Calculated properties

GGA-PBEsol gives RbGaHf2O6 (P4/mmm) (at 5 gigapascals) a cell volume per atom of 13.9 Å3/atom.